formula; space group; case; method; result
orthorhombic Ca3Mo2O7; No. 36; -; HSE; cell volume per atom 12.6 Å³ per atom
hexagonal V64AlSi31C32; No. 187; -; r²SCAN; magnetic moment 0.00 μB/atom
triclinic Ag2CdGeTeSe3; No. 1; -; DD-r2SCANH with spin-orbit coupling; DD-r2SCANH minimum direct gap minus fundamental gap 0.00 eV
CoPtBe2; Fm-3m; -; r²SCAN; magnetic moment 0.00 μB/atom
Li2MgF4; P4122; -; HSE; calculated band gap 10.12 eV
Gd2GeB2O8; P21/c; -; an estimate of Ce³⁺'s light (r2SCAN+U ΔSCF and a learned potential's force constants); "predicted Stokes shift ΔS of the Ce³⁺ activator 0.56 eV; estimated PL linewidth of each Ce(III) doublet component at room temperature 301 meV"
rhombohedral Hf5Ga2C3; No. 166; -; r²SCAN; "elongation of the Wulff polyhedron 1.13; flatness of the equilibrium crystal shape 1; dominant facet family's share of the equilibrium crystal shape (ECS) area 41.9 %; Wulff-averaged surface energy 2.13 J m-2; ΔE_f (5 nm particle) -0.637 eV atom⁻¹; particle sphericity from the Wulff construction 0.91"
Gd3CuO6; P-1; -; r2SCAN+U+rVV10; calculated direct band gap 1.26 eV
cubic WMo; No. 227; interstitial B (B_i); MS2; "excess volume of the cell with one added B atom over the pristine cell 9.8 Å³; change in total cell magnetisation on addition of one boron atom 0.00 μB"
tetragonal BaPtSn3; No. 107; -; r²SCAN; formation energy per atom -0.73 eV atom⁻¹
Zr4BeN2; Cmcm; (130) surface; r²SCAN; WF 3.56 eV
NaAlTe2; I-42d; -; r²SCAN; magnetic moment 0.00 μB/atom